| formula | symmetry | system | experiment | method | calculated band gap E<sub>g</sub> [eV] |
|---|---|---|---|---|---|
| tetragonal GeS<sub>2</sub> | P4<sub>2</sub>/mnm, #136 | - | GeS2 (amorphous): optical gap = 3.07 eV | HSE12s | 0.22 |
| orthorhombic AgAu | Pmma, #51 | - | - | mBEEF | 0.00 |
| monoclinic Mg<sub>2</sub>ScPd<sub>2</sub> | C2/m, #12 | uniaxial [001] strain of +1.6%, laterally clamped | - | HSE06 | 0.00 |
| Zr3Ge2Sn | P3m1 | - | - | HSE06 | 0.00 |